Computed values

| formula | symmetry | case | method | remark | result |
|---|---|---|---|---|---|
| cubic CaScZn$_4$ | F$\bar{4}$3m | - | N12 | - | calculated VBM–CBM gap 0.00 eV |
| monoclinic Y$_2$RhGa$_3$ | Cm | - | PBEsol | - | B$_0$ 96 GPa |
| monoclinic Cs$_3$RbAu$_2$HCl | Pm | - | MS2 | doubtful: it includes the strain energy of another functional's geometry | heat of formation -0.59 eV/atom |
| beta-MgAgSb | - | under biaxial strain of +2.25% in the (100) plane | SCAN+rVV10 | - | near-Fermi-level density of states (DOS, window half-width ≈ 0.2 eV) 0.125 states/eV per atom; strain energy 8.040 meV atom⁻¹; mean in-plane normal stress in the tension-positive convention 2.438 GPa |
| tetragonal Ba$_3$Li$_2$Zn | P4/mmm | - | HSE06 | - | near-Fermi-level density of states (DOS, window half-width ≈ 0.2 eV) 1.059 states/eV per atom; Voigt–Reuss–Hill shear modulus 8.40 GPa; Young's modulus E in the Hill approximation 20.51 GPa; C$_{11}$ 22.95 GPa; C$_{12}$ 7.69 GPa; C$_{13}$ 7.95 GPa |
| tetragonal ZnAl$_2$Se$_4$ | I$\bar{4}$ | - | PBEsol | - | heat of formation -0.80 eV/atom |
| monoclinic Mg$_2$SnGeN$_4$ | Pc | - | PET-OMAD-S+D3(BJ) (machine-learned potential) | - | heat of formation -0.67 eV/atom |
| AlIn2As3 | P6322 | - | HSE06 | - | heat of formation -0.08 eV/atom |